Computed values

formula	space group	case	method	result
ordered Mg₀.₅Hg₀.₅GeAs₂	I-4, No. 82	ε_[001] = -2.4%, uniaxial	r2SCANh	computed smallest direct gap 0.773 eV; energy relative to the unstrained cell 2.136 meV/atom; uniaxial stress, positive in tension -1.116 GPa
InB₃N₄	P-43m, No. 215	biaxially strained by +2% in the (111) plane, cell otherwise fixed	DFT-HSE06	computed smallest direct gap 4.516 eV
ordered Sn₀.₁₂₅Ge₀.₁₂₅Si₀.₇₅	Amm2, No. 38	-	MS2	computed smallest direct gap 0.830 eV
GeTiO₄	Cmmm, No. 65	-	DFT-HSE06	computed smallest direct gap 2.878 eV